First-principles data

inverse spinel Fe2NiO4 [Imma, #74], elements: metals / DFT-r2SCAN / lowest antisite pair formation energy: 0.04 eV
AlMoSi (105) surface [I4mm, #107] / DFT-r2SCAN / surface energy: 1.9 J/m2
MoIn15Al16Sb32 [P-42m] / DFT-r2SCAN (remark: the magnetic order is undecided) / largest atom-resolved magnetic moment: 2.15 μ_B / magnetization: 0.02 T / FM stabilisation energy against the most favourable competing order: 0.0 meV per magnetic atom
Au3Cs2Se4 [Fmmm, #69] / DFT-PBEsol / cell volume per atom: 30 Å³/atom
GdW3(N3)24 [P3] / r2SCAN+rVV10 / calculated E_g: 0.5 eV
C2HfPa [R-3m, #166] / DFT-r2SCAN / theoretical density: 12.40 g/cc / energy relative to competing phases: 46 meV/atom / cohesive energy (E_coh): 7.77 eV atom⁻¹ / N(E_F): 0.43 per eV per atom
CdCu2S4Si [I-42m, #121] / r2SCAN+rVV10 / K_0: 85 GPa
Nd4Ni4In [Immm] / DFT-r2SCAN / theoretical density: 7.76 g/cc / energy relative to competing phases: 5 meV/atom / N(E_F): 0.72 per eV per atom
Sn2Te5 [C2/m, #12] / G0W0 with spin-orbit coupling / calculated E_g: 0.4 eV
CuN36Ti35 [P4/mmm, #123] / DFT-r2SCAN / theoretical density: 5.46 g/cc / energy relative to competing phases: 20 meV/atom / cohesive energy (E_coh): 6.60 eV atom⁻¹ / N(E_F): 0.39 per eV per atom
PdTi6Zn [F4132, #210] / r2SCAN+rVV10 (remark: the magnetic order is undecided) / largest atom-resolved magnetic moment: 0.27 μ_B / magnetization: 0.00 T / magnitude of the spin polarization at the Fermi level: 0.00 % / FM stabilisation energy against the most favourable competing order: -2 meV per magnetic atom
N8Y2Zr5 [C2/m, #12] / DFT-r2SCAN / theoretical density: 6.18 g/cc / energy relative to competing phases: 86 meV/atom / cohesive energy (E_coh): 6.84 eV atom⁻¹ / N(E_F): 0.15 per eV per atom
BaH12Ir2Nd2Te [P21/m, #11], Ca at the Nd position / r2SCAN, against HSE06's band edges (remark: 4f levels left out) / donor ionization energy ΔE_D from the conduction band edge: 1.91 eV / trap depth of the deepest defect level, relative to the nearest band edge: 0.36 eV / dopant acceptor level above the VBM: 0.36 eV
Al4SnO8 [P-1] / DFT-r2SCAN / modulus of rigidity (G): 79 GPa / elastic modulus: 203 GPa
PbIn6Hf(BO3)8 [R-3] / DD-r2SCANH with spin-orbit coupling / calculated E_g: 5.0 eV
Zn2Sc3In5Sn2O18 [P-1] / DFT-r2SCAN / theoretical density: 6.03 g/cc / energy relative to competing phases: 58 meV/atom / cohesive energy (E_coh): 5.09 eV atom⁻¹
F11Pb3Ta [Fmmm, #69], element: F, temperature: 800, vacancies: 0 / PET-MAD corrected by r2SCAN+rVV10, by classical dynamics / log₁₀ F tracer diffusivity (or upper bound) in the defect-free crystal at 800 K from MD with a DFT-corrected potential: -5.58 cm²/s / base-10 logarithm of the partial ionic conductivity of fluorine at 800 K with no defects introduced (value or upper bound): -0.56 log₁₀ of S/cm
AlAs8In9Sb2 (120) surface [P-4, #81], alternative slab cut / r2SCAN+rVV10 / surface energy: 0.8 J/m2
SrLaMgPN4 [I-4] / an estimate of Ce³⁺'s light (r2SCAN+U ΔSCF and a learned potential's force constants, scaled to measurement) / est. Ce(III) 5d-to-4f transition energy in emission: 2.23 eV
AsGdO3 [Pnma, #62] / DFT-r2SCAN (remark: the magnetic order is undecided) / net magnetic moment μ: 0.0 μ_B/atom
ClFHO3Y3 [P-3m1, #164] / r2SCAN+rVV10 / E_form: -3.4 eV atom⁻¹
La4Au9Ga24 [C2/m], (010) surface / DFT-PBEsol / surface energy: 0.8 J/m2
LaO7TaY2 [Cmcm, #63] / DFT-HSE06 / cell volume per atom: 14 Å³/atom
BaLa5S5Zn [P4/nmm, #129] / DFT-r2SCAN / surface energy for the energetically favored orientation and termination: 0.36 J/m2